When an Au atom occupying a Cu lattice site (AuCu) in Y₂Rh₃Cu [R3̄m] (25% Au doping) is calculated with LDA, the density of states within about 0.4 eV of the Fermi energy is 0.762 states/eV per atom.

We ran PBEsol on the (100) surface of Mg5Zn4 [I4/mmm] (8.7 Å film) and found that its specific surface energy is 0.80 J/m2.

When a neutral Zr interstitial (Zrᵢ) in ZrTi₂O₆ [C2] (supercell of 36 atoms) is calculated with PBEsol, the theoretical largest spacing between adjacent energy levels near the Fermi level is 2.978 eV and the theoretical energy gap between occupied and unoccupied states is 0.191 eV.

We ran LDA on the (110) Sc₂Ag₃ surface [I4/mmm] (film thickness 7.4 Å) and found that its density of states within about 0.2 eV of the Fermi energy is 1.005 states/eV per atom.